DFT results

Formula; System; Theory; Remark; Lowest harmonic normal-mode frequency within the band [1/cm]; max. harmonic freq. in the band [1/cm]
alpha-cristobalite SiO2 (101) surface carrying 4.9 × 10¹⁴ single silanols/cm²; "band of the Si-O stretch of OH bonded to Si (mixed with the motion of the slab's own bonds; bend of OH bonded to Si; 2 modes per cell) at the reacting site before the step O-SiMe3* + ZnEt2 → O-ZnEt* + SiMe3Et (earlier: SiMe3(NMe2) binds at O-H and loses NMe2 as HNMe2), 1.6 nm² cell"; r²SCAN+rVV10; such values missed their lab check in r2SCAN+rVV10; 952; 979
Si(110) covered with hydrogen except at the reacting site; band of the bend of SiH bonded to Ge and two Si (4 modes per cell) at the reacting site after the step Si2H6(g) → Si2H5* + H* (at two bonded surface atoms (bare Si and bare Ge)), 1.3 nm² cell; r²SCAN+rVV10; the product may have lower forms; 625; 636